When GeSb2Se4 (space group R-3m) is calculated with LAK, the calculated band gap is 0.00 eV.